formula, space group, functional, result, experiment
Ga2 Os5 Si6, No. 98, r2SCAN+rVV10, density 11.47 g/cm³; energy above competing phases 63 meV/atom; cohesive energy 6.34 eV/atom, -
Ge4 Se3 Te1, No. 31, r2SCAN+rVV10, density 5.62 g/cm³; energy above competing phases 69 meV/atom; cohesive energy 3.49 eV/atom, -
Li1 N2 Ta1, No. 166, DFT-r2SCAN, density 8.61 g/cm³; cohesive energy 6.01 eV/atom, -
Cr1 O5 P1, No. 62, DFT-r2SCAN, density 3.23 g/cm³; energy above competing phases 5 meV/atom; cohesive energy 5.11 eV/atom, -
Au1 Cs1 Sn15 Te15, No. 1, DFT-r2SCAN, density 6.22 g/cm³; energy above competing phases 43 meV/atom; cohesive energy 2.99 eV/atom, -
Rh1 Ru1, No. 12, DFT-r2SCAN, density 12.44 g/cm³; energy above competing phases 21 meV/atom; cohesive energy 5.86 eV/atom; states at Fermi level 1.14 per eV per atom, -
CaWO4 (calcium tungsten oxide), No. 60, DFT-r2SCAN, density 5.93 g/cm³; energy above competing phases 32 meV/atom; cohesive energy 6.41 eV/atom, CaWO4 (I41/a): density = 6060 kg/m³
Zr2InC MAX phase, -, DFT-PBEsol, density 7.17 g/cm³; energy above competing phases -43 meV/atom; states at Fermi level 0.27 per eV per atom, density = 7.1 g/cm³